{"compound": "zinc-blende ZnSe", "space_group": "F-43m", "system": "Se-site vacancy, charge 0, atom: Zn with 3 Se at 2.52 to 2.60 Å and 2 Zn at 2.92 to 2.93 Å, 1.9 Å from the defect", "method": "r²SCAN ΔSCF", "remark": "such values missed their lab check, which had only other elements", "Zn 2p core-level shift relative to the perfect crystal [eV]": 0.02, "initial-state term of ΔEB(Zn 2p) (defective minus perfect crystal) [eV]": 0.14, "final-state term of the Zn 2p CLS (referenced to the defect-free bulk) [eV]": -0.12}
{"compound": "amorphous In-Ga-Zn oxide (In:Ga:Zn = 1:4:1)", "system": "metal with a share of the trapped electrons at an O vacancy (charge 0)", "method": "LAK ΔSCF on r²SCAN geometries", "remark": "not checked against measurements; a learned potential made the glass; some sites include a lasting rearrangement of the glass", "average Zn 2p binding energy shift for 4 sites occupied by Zn, with respect to the Zn average in the defect-free film [eV]": 0.14, "ΔEB(Zn 2p) relative to the Zn average in the defect-free film (minimum of 4 Zn sites) [eV]": -0.37, "Zn 2p binding energy minus its mean over Zn atoms in the defect-free film, highest of 4 sites where the atom in question is Zn [eV]": 0.48, "intersite spread in the chemical shift of the Zn 2p photoelectron binding energy (1σ, restricted to the 4 sites where that atom is Zn) [eV]": 0.40}
{"compound": "amorphous In-Ga-Zn oxide (In:Ga:Zn = 2:1:1)", "system": "Zn atom (with a share of the trapped electrons; neighbours O at 1.96 and 1.98 Å; H at 2.00 Å; nearest metal Ga at 2.47 Å; 1.53 Å from the defect) at an O vacancy holding one H (charge -1; as H on metal; the missing O was bonded to 1 In, 1 Ga and 1 Zn; nearest metals Zn at 1.5 Å, Ga at 1.8 Å, In at 2.0 Å, Ga at 2.7 Å and Zn at 3.5 Å)", "method": "LAK ΔSCF on r²SCAN geometries", "remark": "not checked against measurements; a learned potential made the glass; the structure isn't a minimum in HSE06; it may ionize in a larger cell; metals trap two of the electrons, and in HSE06 such forms are almost never as stable as charge +1; without the cell's charged background, about 0.2 eV higher per unit of positive charge", "Zn 2p core-level binding energy shift relative to the Zn average in the defect-free film [eV]": 0.31}
{"compound": "Al2O3 on InGa3Zn2O8 (both amorphous)", "system": "Zn atom (bonded to 4 O at 1.89 to 2.02 Å; 2.6 Å from the defect's centre; 5.6 Å into the amorphous InGa3Zn2O8 from the interface) at an O vacancy (charge +2; 6.5 Å into the amorphous InGa3Zn2O8 from the interface) in a stack", "method": "PBEsol ΔSCF on HSE06 geometries", "remark": "atoms' shifts narrowly missed their lab check; one small model of the interface; includes a wider rearrangement of the stack; atoms move off their sites", "Zn 2p core-electron binding energy shift (ΔCEBE), zeroed at the interior average of the amorphous InGa3Zn2O8 film without the defect [eV]": 1.01, "initial-state term of the Zn 2p XPS chemical shift, measured from the mean peak position within the amorphous InGa3Zn2O8 layer of the model without the defect [eV]": 1.08, "screening contribution to the Zn 2p binding-energy shift with respect to the average inside the a-InGa3Zn2O8 without the defect [eV]": -0.07}
{"compound": "non-crystalline In–Ga–Zn oxide with [In]:[Ga]:[Zn] = 1:2:1", "system": "Zn atom (with a share of the trapped electrons; neighbours O at 1.94, 1.97 and 2.00 Å; nearest metal Ga at 2.51 Å; 1.54 Å from the defect) at an O vacancy (charge 0; the missing O was bonded to 2 In and 1 Ga; nearest metals Zn at 1.5 Å, Ga at 1.8 Å, In at 2.2 Å, In at 2.4 Å and In at 3.7 Å)", "method": "r²SCAN ΔSCF", "remark": "not checked against measurements; a learned potential made the glass", "Zn 2p core-level binding energy shift relative to the Zn average in the defect-free film [eV]": 0.28}
{"compound": "non-crystalline In–Ga–Zn oxide with [In]:[Ga]:[Zn] = 1:1:4", "system": "Zn atom (with a share of the trapped electrons; neighbours O at 2.01, 2.05 and 2.08 Å; nearest metal Zn at 2.44 Å; 4.5 Å from the defect) at interstitial H (charge -1; as a hydroxyl; nearest metals Zn at 2.3 Å, Zn at 2.5 Å, Zn at 2.5 Å, Zn at 2.6 Å and Zn at 2.9 Å)", "method": "HSE06 ΔSCF on r²SCAN geometries", "remark": "not checked against measurements; a learned potential made the glass; metals trap two of the electrons, and in HSE06 such forms are almost never as stable as charge +1; includes a lasting rearrangement of the glass; without the cell's charged background, about 0.2 eV higher per unit of positive charge", "Zn 2p core-level binding energy shift relative to the Zn average in the defect-free film [eV]": 0.05}
{"compound": "amorphous form of InGaZnO4", "system": "Zn atom (neighbours O at 1.99, 2.03, 2.06 and 2.08 Å; H at 1.73 Å; nearest metal In at 2.93 Å; 1.73 Å from the defect) at an O vacancy with one H 2.7 Å away (charge -1; as H on metal; the missing O was bonded to 1 In and 2 Zn; the metals nearest to the vacant site are Zn at 1.2 Å, Zn at 1.8 Å, In at 2.3 Å, Ga at 2.9 Å and Ga at 2.9 Å)", "method": "r²SCAN ΔSCF", "remark": "not checked against measurements; a learned potential made the glass; metals trap two of the electrons, and in HSE06 such forms are almost never as stable as charge +1; without the cell's charged background, about 0.2 eV higher per unit of positive charge", "Zn 2p core-level binding energy shift relative to the Zn average in the defect-free film [eV]": -0.11}
{"compound": "non-crystalline In–Ga–Zn oxide with [In]:[Ga]:[Zn] = 3:2:1", "system": "Zn atom (neighbours O at 1.97, 2.02, 2.05, 2.14 and 2.16 Å; nearest metal In at 2.84 Å), pristine, quenched model 4", "method": "LAK ΔSCF on r²SCAN geometries", "remark": "not checked against measurements; a learned potential made the glass", "Zn 2p core-level binding energy shift relative to the Zn average in the defect-free film [eV]": -0.02}
{"compound": "Ga-Zn-O in the amorphous phase (Ga:Zn at. ratio 1:5)", "system": "Zn atom (with a share of the trapped electrons; neighbours O at 1.94, 2.01 and 2.22 Å; nearest metal Zn at 2.32 Å; 2.02 Å from the defect) at an O vacancy holding one H (charge -1; as H on metal; the missing O was bonded to 5 Zn; nearest metals Zn at 2.0 Å, Zn at 2.0 Å, Zn at 2.2 Å, Zn at 2.4 Å and Zn at 2.5 Å)", "method": "LAK ΔSCF on r²SCAN geometries", "remark": "not checked against measurements; a learned potential made the glass; it may ionize in a larger cell; metals trap two of the electrons, and in HSE06 such forms are almost never as stable as charge +1; without the cell's charged background, about 0.2 eV higher per unit of positive charge", "Zn 2p core-level binding energy shift relative to the Zn average in the defect-free film [eV]": -0.63}
{"compound": "In-Zn-O in the amorphous phase (In:Zn at. ratio 1:1)", "system": "Zn atom (with a share of the trapped electrons; neighbours O at 1.91, 2.00 and 2.09 Å; nearest metal In at 2.51 Å; 3.61 Å from the defect) at interstitial H (charge -1; as a hydroxyl; nearest metals Zn at 2.5 Å, In at 2.6 Å, In at 2.8 Å, Zn at 2.8 Å and In at 3.5 Å)", "method": "r²SCAN ΔSCF", "remark": "not checked against measurements; a learned potential made the glass; it may ionize in a larger cell; metals trap two of the electrons, and in HSE06 such forms are almost never as stable as charge +1; includes a lasting rearrangement of the glass; without the cell's charged background, about 0.2 eV higher per unit of positive charge", "Zn 2p core-level binding energy shift relative to the Zn average in the defect-free film [eV]": -0.03}
{"compound": "In-Zn-O in the amorphous phase (In:Zn at. ratio 1:5)", "system": "Zn atom (with a share of the trapped electrons; neighbours O at 1.86, 1.92 and 1.93 Å; nearest metal Zn at 2.81 Å; 3.41 Å from the defect) at an O vacancy (charge 0; the missing O was bonded to 4 Zn; nearest metals Zn at 1.6 Å, Zn at 1.7 Å, Zn at 1.8 Å, Zn at 2.0 Å and Zn at 3.4 Å)", "method": "HSE06 ΔSCF on r²SCAN geometries", "remark": "not checked against measurements; a learned potential made the glass", "Zn 2p core-level binding energy shift relative to the Zn average in the defect-free film [eV]": 0.56}
{"compound": "amorphous Ga-Zn oxide (Ga:Zn = 1:2)", "system": "Zn atom (with a share of the trapped electrons; neighbours O at 1.90, 2.10 and 2.15 Å; nearest metal Zn at 2.37 Å; 1.97 Å from the defect) at an O vacancy holding one H (charge -1; as H on metal; the missing O was bonded to 4 Zn; nearest metals Zn at 1.8 Å, Zn at 1.8 Å, Zn at 2.0 Å, Zn at 2.2 Å and Ga at 3.1 Å)", "method": "HSE06 ΔSCF on r²SCAN geometries", "remark": "not checked against measurements; a learned potential made the glass; it may ionize in a larger cell; metals trap two of the electrons, and in HSE06 such forms are almost never as stable as charge +1; without the cell's charged background, about 0.2 eV higher per unit of positive charge", "Zn 2p core-level binding energy shift relative to the Zn average in the defect-free film [eV]": -0.56}